Calculated properties

We ran RPBE//rev-vdW-DF2 on SiHCl3* → SiHCl2* + Cl* on Ni/Si-terminated NiSi(111) with 1.3 iPr-amd per nm² (1.54 nm² cell, iPr-amd: N,N'-diisopropylacetamidinate) (remark: a lower path, on which other bonds change too, may exist; the reactant is unbound in this method, so this means little) and found that its activation barrier relative to the adsorbed reactant is 1.74 eV.

When the reaction N-H* + Ta(NtBu)(NEt2)3 → N-Ta(NHtBu)(NEt2)3* (addition across a double bond) on NH2/NH-terminated β-Si3N4(0001) (6.0 and 6.0 nm⁻², respectively) (lateral cell size 1.50 nm²) is calculated with RPBE//r2SCAN+rVV10 (remark: not checked against measurements), the adsorption energy prior to reaction (negative values indicate binding) is 0.61 eV, the relative energy of the product (non-interacting reactants taken as zero) is 3.25 eV and the reaction energy referenced to the separated reactants, for the most favourable site found is 2.57 eV.

We ran ωB97X-D3(BJ) on gaseous Mo(vtms)(CO)5⁻ (doublet, in loosely held pieces, anion of: pentacarbonyl(vinyltrimethylsilane)molybdenum) and found that its minimum Mo-C distance is 1.938 Å.

When a Ga atom (bonded to 4 O at 1.81 to 1.87 Å) in non-crystalline Ga-Zn oxide of metal composition Ga:Zn = 1:2 (no defects, quench #7) is calculated with r2SCAN (remark: such values missed their lab check; a learned potential made the glass), the C_Q (e²qQ/h) of ⁷¹Ga is 11.5 MHz and the electric field gradient asymmetry parameter is 0.69.